## a-InGaZnO4 obtained at a quenching rate of 3 K ps⁻¹, O atom (bonded to 2 Ga and 1 Zn; 2.97 Å from the defect) at an O vacancy holding one H (charge -1; as H on metal; the missing O was bonded to 2 Ga and 2 Zn; nearest metals Zn at 1.3 Å, Zn at 1.6 Å, Ga at 2.3 Å, In at 2.8 Å and Ga at 3.2 Å)
HSE06 on r²SCAN geometries results
remark: such values missed their lab check; a learned potential made the glass; it may ionize in a larger cell; metals trap two of the electrons, and in HSE06 such forms are almost never as stable as charge +1
quadrupole coupling C_Q of ¹⁷O: 4.00 MHz

## amorphous SiO2 surface model (OH coverage = 4.1 nm⁻²), band of the O-H stretch of hydrogen-bonded OH bonded to Si (one mode per cell) at the reacting site after the step O-H* + O-SiCl3* → (O)2SiCl2* + HCl (earlier: SiCl4 binds at O-H and loses Cl as HCl), simulation cell of 1.5 nm²
PBEsol results
remark: such values missed their lab check in r2SCAN+rVV10; one small patch, and a learned potential made the glass; the product may have lower forms
harmonic wavenumber: 3480 cm-1